Calculated properties

Within PBE+D4, the (010) surface plane of Hg2SeTe in Pmc21, no. 26 (7.7 Å thick) is found to have a conduction band minimum below the vacuum level of 4.43 eV.
The (0001) surface plane of Cu3InO2 in R-3m, no. 166 (6.5 Å thick) was studied in DFT (PBEsol), where its conduction band minimum below the vacuum level equals 3.89 eV.
Within DFT (PBE), the (001) surface plane of PdPtSe2S2 in P21/c, no. 14 (5.6 Å thick) is found to have a conduction band minimum below the vacuum level of 4.45 eV.
Within DFT (PBEsol), the (010) surface plane of Ga2InAs3 in Cmc21, no. 36 (10.6 Å thick) is found to have a conduction band minimum below the vacuum level of 4.07 eV.
The (100) surface plane of Na3HF2 in C2/m, no. 12 (10.0 Å thick) was studied in HSE06@PBE, where its conduction band minimum below the vacuum level equals 0.85 eV.
The (100) surface plane of lithium tetrathiophosphate (Li3PS4) in I-42m, no. 121 (8.4 Å thick) was studied in DFT-LDA, where its conduction band minimum below the vacuum level equals 3.79 eV.
Within DFT-LDA, a sheet of Sb2SeTe2 in R3m (2 layers) (remark: doubtful) is found to have a conduction band minimum below the vacuum level of 5.21 eV.
The (010) surface plane of SiGe in Imm2, no. 44 (hydrogen-terminated film, 19.4 Å thick) was studied in DFT (PBEsol), where its conduction band minimum below the vacuum level equals 3.99 eV.